HfMoO5 (Pm), -3% uniaxial strain along [100]
functional: PBE
remark: doubtful
me*: 1.16 m_e

tetragonal TaNbO5 (I4mm), P = 2 GPa
functional: PBE
me*: 0.40 m_e

monoclinic ordered SnPtS3.5Se0.5 (Cm)
functional: r2SCAN+rVV10
me*: 0.52 m_e

In8TeSeS6 (Cm), -1.5% biaxial strain in the (010) plane
functional: r2SCAN
me*: 0.37 m_e

MoO3, isolated sheet
functional: PBE
me*: 0.66 m_e

Mo2Se3Te (P-6m2), P3m1 order with 15% unlike pairs
functional: r2SCAN
remark: doubtful
me*: 0.77 m_e

monoclinic SnGe2O6 (C2)
functional: PBE
me*: 0.41 m_e

tetragonal CaPbCl4 (P4/nmm)
functional: LDA
me*: 0.63 m_e

La2ScAlO6 (P4/mmm), at 6 GPa
functional: r2SCAN
me*: 0.58 m_e

rhombohedral MoS2 (R3m), cell parameters taken from MoSe2
functional: rev-vdW-DF2
me*: 0.60 m_e
observed: MoS2 (P63/mmc): electron mass = 0.85 m_e (approximate, electron-doped surface layer, density of order 1e13 cm-2, ARPES)

LuNbO4 (P-4m2)
functional: revPBE
remark: doubtful
me*: 0.59 m_e

ZrSSe, isolated sheet
functional: r2SCAN
me*: 1.41 m_e